DFT results

r²SCAN gives trigonal Fe₂Si (diiron silicide) (P3̄m1) a mean α_L (1000 K) of 13.2 ×10⁻⁶ K⁻¹ and a mean α_L (1300 K) of 13.5 ×10⁻⁶ K⁻¹.